a search for surface states (r2SCAN) run on BeCdGe2P4 (I-4) finished: computed reach of empty surface states into the gap = 0.00 eV, computed reach of filled surface states into the gap = 0.06 eV, computed part of the gap that surface states fill = 0.06 eV
a search for surface states (r2SCAN) run on strontium orthoplumbate (Sr₂PbO₄) (Pbam, no. 55) (remark: may differ on a face or cut of like energy) finished: computed reach of empty surface states into the gap = 0.00 eV, computed reach of filled surface states into the gap = 0.23 eV, computed part of the gap that surface states fill = 0.23 eV
a search for surface states (r2SCAN+rVV10) run on defect chalcopyrite CdAl₂Te₄ (remark: may differ on a face or cut of like energy) finished: computed reach of empty surface states into the gap = 0.00 eV, computed reach of filled surface states into the gap = 0.65 eV, computed part of the gap that surface states fill = 0.65 eV
a search for surface states (r2SCAN+rVV10) run on barium indium antimonide BaIn₂Sb₄ (Pnma, no. 62) (remark: a narrow gap among heavy atoms, without spin-orbit coupling) finished: computed reach of empty surface states into the gap = 0.00 eV, computed reach of filled surface states into the gap = 0.00 eV, computed part of the gap that surface states fill = 0.00 eV